| compound | symmetry | functional | result |
|---|---|---|---|
| SrMn3(CO3)4 | R32 | r²SCAN+U | mean spins with what they induce (Mn) 5 μB |
| CaLaMnFeO6 | Pc | r²SCAN+U | nearest neighbours (Mn–O) 1.91 Å; nearest neighbours (Fe–O) 1.99 Å; nearest neighbours (Ca–O) 2.38 Å; nearest neighbours (La–O) 2.41 Å |
| rhombohedral Cs2RbNp3O12 | R-3m | DFT-r2SCAN | energy above hull 22 meV/atom; cohesive energy 5.36 eV/atom; density 6.05 g/cm³; formation energy with spin-orbit coupling -2.670 eV/atom |
| La2MgTiO6 | P21/c | DFT-r2SCAN | electron mass (along b) 2.1 m_e; electron mass (at 14° from c) 3.6 m_e; electron mass (at 14° from the normal to the bc plane) 4.2 m_e |